Calculated properties

compound & case & method & remark & Fermi-referenced Mo 3d5/2 XPS binding energy calibrated to a single measured peak [eV] & molybdenum 3d5/2 core-electron binding energy shift (ΔCEBE) from the same level in the substrate [eV] \\
\hline
bare Mo(110) & surface Mo atom (bonded to H and 10 Mo, and to 2 C of the adsorbate; 0.1 Å above the adsorbate-free surface's top heavy atom) beside the adsorbed product of the step ZnEt2 → ZnEt* + Et*, coverage 0.89 per nm² & RPBE ΔSCF on r2SCAN+rVV10 geometries & its lab check passed, but had no case like this; the product may have lower forms & 227.85 & -0.05 \\